Calculated properties

hybrid DFT (HSE06) gives Ca15RuO16 in Im-3m a theoretical band gap E_g of 3.7 eV. hybrid DFT (HSE06) predicts that Bi16NiPtTi14O56 in C2 has a theoretical electronic band gap E_g with SOC included of 1.75 eV. r2SCAN+rVV10, against HSE06's band edges gives the H_i defect in NaAgSnTe2 in P4/nmm, tetragonal a depth of the defect's deepest level from the nearer band edge of 0.25 eV, a donor depth below E_c of 0.63 eV, an energy of the defect's acceptor level (E_VBM = 0) of 0.25 eV and an E_f(H_i⁺, E_F = E_VBM) of 1.57 eV. hybrid DFT (HSE06) gives Sr4Al6O13 in I-43m, cubic a theoretical band gap E_g of 4.9 eV.